ScTaSbP (P-6m2, no. 187), +2.4% strain along the [1-100] axis, no transverse cell relaxation | PBE | DOS near E_F (about ±0.2 eV): 0.402 states/eV per atom
Zn2Ge2N3Cl3 (R3, no. 146) | PBEsol | theoretical VBM–CBM gap: 1.29 eV